First-principles data

compound	space group	method	remark	energy of formation [eV per atom]
tetragonal Ag$_5$Au$_3$	P4/mmm	PET-MAD-S 1.6 (machine-learned potential)	-	-0.02
HfZr2VN4	Cm	N12	doubtful: it includes the strain energy of another functional's geometry	-1.46